ωB97M-V/SMD//B3LYP-D4 predicts that the aqueous cleavage of the Ti-N bond of Ti(OH)3-NH2 (a cluster model of the oxidised surface of a nitride of Ti) by HO2⁻ (keeping its O-O bond) (3 further explicit waters, etchant at 1 mol/L, a path on which the metal first binds the new group) (remark: this method missed its lab check; the metal has fewer neighbors than in many solids, so may react far more easily than its film; the metal may hold too few waters; ωB97M-V's barriers on metals are below measured ones) has a maximum Gibbs energy rise from the reactants or any minimum to a later transition state at 25 °C of 44.8 kJ mol⁻¹ and a log10 of the per-bond transition state theory rate in s⁻¹ at 25 °C in 1 M etchant of 4.9. r2SCAN ΔSCF on r2SCAN+rVV10 geometries gives an O atom (bonded to C, and to 2 Ru of the surface) of intact adsorbed butanal on 0.25 ML O(hcp)/Ru(0001)-(2×2) (coverage 0.99 per nm²) (remark: not checked against measurements) a core-level O 1s binding-energy shift (relative to O bonded to C in gaseous butanal, after adding the adsorbate-free surface's work function) of -2.47 eV, an initial-state part of the O 1s shift (relative to O bonded to C in gaseous butanal, after adding the adsorbate-free surface's work function) of 1.79 eV and a final-state (screening) part of the O 1s shift (relative to O bonded to C in gaseous butanal, after adding the adsorbate-free surface's work function) of -4.26 eV. r2SCAN+rVV10 on rescaled rev-vdW-DF2 geometries predicts that outward migration of boron at the Ni/Si-terminated (111) surface of NiSi (axes b < a < c, 1.3 B atoms/nm², from its most stable site 2.15 to 4.3 Å deep to that up to 2.15 Å deep) (remark: not checked against measurements; the saddle leads to a state with a displaced host atom) has an overall energy barrier without zero-point correction of 0.44 eV. HSE06 on r2SCAN geometries gives an O atom (bonded to 1 In and 3 Zn; 2.80 Å from the defect) at interstitial H (charge -1; as H on metal; nearest metals In at 2.0 Å, In at 2.1 Å, Zn at 2.4 Å, Zn at 2.6 Å and Zn at 2.7 Å) in non-crystalline In-Zn oxide of metal composition In:Zn = 1:3 (remark: such values missed their lab check; a learned potential made the glass; usually not the lowest form at this charge) a ¹⁷O quadrupolar coupling constant C_Q of -0.85 MHz. DFT (r2SCAN) gives a free-standing 1.21 nm thick (110) film of Rh (space group Fm-3m) (9 atomic layers, 300 K, current along [1-10]) (remark: not checked against measurements; magnetic here, unlike the bulk, perhaps spuriously; functionals differ widely on its moments) a Sharvin conductance per unit width with EF shifted by -0.2 eV of 26.3 G₀/nm, a Sharvin conductance per unit width with EF shifted by -0.1 eV of 26.4 G₀/nm, a Sharvin conductance per unit width with EF shifted by +0.1 eV of 26.6 G₀/nm and a Sharvin conductance per unit width with EF shifted by +0.2 eV of 27.9 G₀/nm. r2SCAN with HSE06 band edges gives Ge on Sn's site in Zn2SnO4 (space group P4122) (in the growth that favours it most, with chemical potentials relative to the elements of -0.12 eV for Ge and 0 eV for Sn) (remark: not checked against measurements) an energy of formation for net charge 0 with the electron chemical potential at the VBM of 0.18 eV and a defect formation energy E^f for a mid-gap Fermi level of 0.18 eV. r2SCAN molecular dynamics gives one impact of a neutral 5 eV Cl atom on clean Si(100) surface with the p(2×2) buckled-dimer reconstruction (incident along the normal, on a line that passes 1.79 Å from Si at the top and 0.84 Å from Si 1.4 Å below the top, slab at 0 K, depths below the host's highest atom, negative above it) (remark: one trajectory, not a mean) a projectile nearest-neighbour distance after 59.3 fs of 2.22 angstrom, a projectile nearest-neighbour distance after 80.6 fs of 2.30 angstrom, a projectile nearest-neighbour distance after 109.8 fs of 2.48 angstrom, a projectile nearest-neighbour distance after 151.8 fs of 2.42 angstrom, a projectile nearest-neighbour distance after 193.8 fs of 2.48 angstrom and a projectile nearest-neighbour distance after 235.8 fs of 2.33 angstrom. rev-vdW-DF2//r2SCAN+rVV10 gives the reaction C5H7O2* + H2 → Hacac + H* at a full inhibitor layer of acetylacetone (enol) (bound by Hacac + OH* → C5H7O2* + H2O; 2.0 per nm²) on a-TiO2 (4.1 OH/nm²) (1.46 nm² cell) (remark: r2SCAN+rVV10 missed its lab check on layers' densities and losses; one patch of a glass that a learned potential made) an energy barrier with respect to the adsorbed state of 1.56 eV, an apparent activation energy relative to the separated reactants of 1.44 eV, a reaction energy to the adsorbed products, relative to the separated reactants of 1.43 eV, a ΔE_rxn (separated reactants → separated products) of 2.09 eV and a reaction energy for desorption of the gaseous product of 0.65 eV. ωB97M-V/C-PCM//B3LYP-D4 gives the aqueous Ge(OH)F2-OGe(OH)3 + F⁻ reaction (Ge–O cleavage, GeO2 cluster model) (3 further explicit waters, etchant at 1 mol/L, associative path) (remark: this method missed its lab check) a Gibbs free energy of association of the separated reactants into the reactant complex at 25 °C of -6.2 kJ mol⁻¹, a G(first intermediate, adduct) − G(separated reactants) at 25 °C of -49.3 kJ mol⁻¹, a relative free energy of TS2 at 25 °C (Ge-O bond formation, separated reactants taken as zero) of -49.0 kJ mol⁻¹, a ΔG of the second intermediate vs. separated reactants (adduct, 25 °C) of -55.2 kJ mol⁻¹, a Gibbs energy ΔG of transition state 3 (involving 3 hydrogen transfers) at 25 °C referenced to the reactants at infinite separation of -24.3 kJ mol⁻¹ and an Int3 adduct free energy vs. free reactants (25 °C) of -44.9 kJ mol⁻¹. HSE06-D3(BJ) on r2SCAN+rVV10 geometries gives 4-layer MoSe2 with AbA BcB CaC BcB stacking (sites lettered from the bottom, anions in capitals) (remark: not checked against measurements) an electrostatic potential of the top vacuum region relative to the bottom one of -48.1 mV and an out-of-plane dipole moment per unit area P_2D (positive upward) of -0.426 pC/m. r2SCAN-D4//ωB97X-D3(BJ) gives gas-phase ligand exchange between Al(CH3)2Cl and Al(C2H5)3 to form Al(C2H5)(CH3)Cl and Al(C2H5)2(CH3) (remark: not checked against measurements) an enthalpy of reaction at 298 K of -0.9 kJ mol⁻¹. r2SCAN+rVV10 gives a short-circuited capacitor of tetragonal P4mm BaTiO3(001) with Ir-terminated IrAl(001) electrodes (16 cation planes thick, ending in TiO2 below and BaO above, CsCl-type IrAl strained to fit the film, abrupt single-domain model, at the top electrode) (remark: this method missed its lab check; the electrode is strained by up to 6.2%; carriers spilled into the film in r2SCAN+rVV10, so barriers and fields reflect a pinned band edge, not the interface; includes any change in the interface's bonding) a ferroelectric modulation of the electron barrier height (polarisation away from minus towards the electrode) of -0.97 eV, a ferroelectric modulation of the electron barrier height after scaling to a thick film (polarisation away from minus towards the electrode) of -0.93 eV and an effective interfacial screening length of -0.119 angstrom.